Formula & Space group & Theory & Result \\
\hline
YPd4 & Imma & r²SCAN & density 10.04 g/cm³; energy above competing phases 35 meV/atom; cohesive energy 4.77 eV/atom; states at Fermi level 0.51 per eV per atom \\
Zn$_2$CaP$_2$ & P-3m1, No. 164 & AMSET without the carriers' screening of phonons (r2SCAN's bands fitted to HSE06's, with spin-orbit coupling) & mobility of electrons at 600 K by AMSET 49 cm²/(V s); peak power factor with electrons at 600 K by AMSET 28.0 μW/(cm K²); Seebeck coefficient with 10¹⁹ electrons per cm³ at 600 K by AMSET -388 μV/K; peak figure of merit with electrons at 600 K for an assumed lattice 0.90; mobility of electrons at 600 K by AMSET along the second-best axis 68 cm²/(V s); rate at which polar phonons scatter electrons in the pure crystal at 600 K 96.6 per ps \\